DFT results

We ran r2SCAN+U on Cu2UO10P2 in C2/m, monoclinic and found that its average Bader volume of Cu is 10.0 Å³, its average Bader volume of U is 14.9 Å³, its average Bader volume of P is 2.8 Å³ and its average Bader volume of O is 15.3 Å³.
We ran DFT (r2SCAN) on Cu2YGdO4 in P-3m1, trigonal and found that its average Bader volume of Gd is 14.8 Å³, its average Bader volume of Y is 12.9 Å³, its average Bader volume of Cu is 19.7 Å³ and its average Bader volume of O is 14.6 Å³.
When InAg2Sr in Pnma, orthorhombic is calculated with DFT (r2SCAN), the average Bader volume of Sr is 21.0 Å³, the average Bader volume of Ag is 27.1 Å³ and the average Bader volume of In is 26.0 Å³.
We ran DFT (r2SCAN) on AgCuMg4La2 in Amm2, orthorhombic and found that its average Bader volume of La is 28.2 Å³, its average Bader volume of Mg is 14.1 Å³, its average Bader volume of Cu is 39.6 Å³ and its average Bader volume of Ag is 42.8 Å³.
We ran r2SCAN+rVV10 on AuAgO2 in C2/m, monoclinic and found that its average Bader volume of Ag is 17.9 Å³, its average Bader volume of Au is 17.2 Å³ and its average Bader volume of O is 11.0 Å³.
When ZrHfCa2N4 in P2/m, monoclinic is calculated with DFT (r2SCAN), the average Bader volume of Ca is 11.6 Å³, the average Bader volume of Hf is 10.8 Å³, the average Bader volume of Zr is 10.9 Å³ and the average Bader volume of N is 15.1 Å³.
When Mn3Sc2Si5 in Ibam, orthorhombic is calculated with DFT (r2SCAN), the average Bader volume of Sc is 10.7 Å³, the average Bader volume of Mn is 13.0 Å³ and the average Bader volume of Si is 16.4 Å³.
When PdRuPuU in F-43m, cubic is calculated with DFT (r2SCAN), the average Bader volume of U is 18.4 Å³, the average Bader volume of Pu is 17.6 Å³, the average Bader volume of Ru is 17.1 Å³ and the average Bader volume of Pd is 16.4 Å³.
We ran DFT (r2SCAN) on Al4Zn3CuY2 in P-4m2, tetragonal and found that its average Bader volume of Y is 16.6 Å³, its average Bader volume of Cu is 21.3 Å³, its average Bader volume of Zn is 24.5 Å³ and its average Bader volume of Al is 12.9 Å³.
When NbV5Sn2 in P-4m2 is calculated with DFT (r2SCAN), the average Bader volume of Nb is 17.3 Å³, the average Bader volume of V is 13.3 Å³ and the average Bader volume of Sn is 22.9 Å³.
When CaAgMgF6 in P42nm is calculated with DFT (r2SCAN), the average Bader volume of Ag is 15.4 Å³, the average Bader volume of Ca is 11.7 Å³, the average Bader volume of Mg is 4.6 Å³ and the average Bader volume of F is 15.2 Å³.
When Ag2BaSiSe2S2 in C2, monoclinic is calculated with r2SCAN+rVV10, the average Bader volume of Ag is 21.6 Å³, the average Bader volume of Ba is 26.4 Å³, the average Bader volume of Si is 6.8 Å³, the average Bader volume of Se is 30.8 Å³ and the average Bader volume of S is 27.8 Å³.
When Rh2PtS4 in Fd-3m, cubic is calculated with DFT (r2SCAN), the average Bader volume of Pt is 21.8 Å³, the average Bader volume of Rh is 13.8 Å³ and the average Bader volume of S is 17.7 Å³.
When ZrSi64 in P-43m, cubic is calculated with DFT (r2SCAN), the average Bader volume of Zr is 14.8 Å³ and the average Bader volume of Si is 20.2 Å³.
When CuSeO4·5H2O in P-1, triclinic is calculated with r2SCAN+U+rVV10, the average Bader volume of Cu is 9.2 Å³, the average Bader volume of H is 1.7 Å³, the average Bader volume of Se is 8.5 Å³ and the average Bader volume of O is 16.5 Å³.
When Ir8Ni in I4/mmm, tetragonal is calculated with DFT (r2SCAN), the average Bader volume of Ni is 9.8 Å³ and the average Bader volume of Ir is 14.4 Å³.
When Fe2Rh3Pd in P4/mmm is calculated with DFT (r2SCAN), the average Bader volume of Fe is 9.9 Å³, the average Bader volume of Rh is 15.9 Å³ and the average Bader volume of Pd is 16.0 Å³.
We ran DFT (r2SCAN) on Cu2CoSnS4 in I-42m and found that its average Bader volume of Cu is 13.6 Å³, its average Bader volume of Co is 13.0 Å³, its average Bader volume of Sn is 18.7 Å³ and its average Bader volume of S is 24.0 Å³.
When VTi2SbN in Cmcm, orthorhombic is calculated with DFT (r2SCAN), the average Bader volume of Ti is 10.8 Å³, the average Bader volume of V is 12.2 Å³, the average Bader volume of Sb is 27.5 Å³ and the average Bader volume of N is 11.4 Å³.
We ran DFT (r2SCAN) on Sn2CoLa8 in C2/m, monoclinic and found that its average Bader volume of La is 29.2 Å³, its average Bader volume of Co is 25.4 Å³ and its average Bader volume of Sn is 41.0 Å³.
When BiSnRh2Sr in P4/nmm, tetragonal is calculated with DFT (r2SCAN), the average Bader volume of Sr is 19.1 Å³, the average Bader volume of Rh is 23.4 Å³, the average Bader volume of Sn is 22.1 Å³ and the average Bader volume of Bi is 26.7 Å³.
We ran DFT (r2SCAN) on AlZn3La in Cmme, orthorhombic and found that its average Bader volume of La is 23.0 Å³, its average Bader volume of Zn is 19.8 Å³ and its average Bader volume of Al is 15.7 Å³.
We ran DFT (r2SCAN) on Ru3Mo in P-6m2, hexagonal and found that its average Bader volume of Mo is 13.6 Å³ and its average Bader volume of Ru is 14.2 Å³.
When Nb2O13Se4 in Pc, monoclinic is calculated with DFT (r2SCAN), the average Bader volume of Nb is 9.2 Å³, the average Bader volume of Se is 14.5 Å³ and the average Bader volume of O is 15.4 Å³.